Simulation summary

Task: estimate the r²SCAN on HSE06 geometries result for the Si-Sn pair (SiHf–SnHf) in monoclinic HfO2 (-1 charge state, S = 1/2, symmetry close to C1) (remark: this charge is never the stable one).
Answer: net spin on all the Hf atoms 0.06 electrons, net spin on all the O atoms 0.53 electrons, net spin on all the Si atoms 0.01 electrons and net spin on all the Sn atoms 0.40 electrons

Task: estimate the DD-PBE0 on HSE06 geometries result for the W-O pair (W_Hf–O_i) in HfZrO4 (hafnium zirconium oxide) in Pc, no. 7 (polar o-phase, (001) planes stacked Hf/Zr/Hf/Zr, q = -1, spin state S = 1/2, local symmetry ~C1).
Answer: net spin on all the Hf atoms 0.01 electrons, net spin on all the O atoms 0.20 electrons, net spin on all the W atoms 0.76 electrons and net spin on all the Zr atoms 0.03 electrons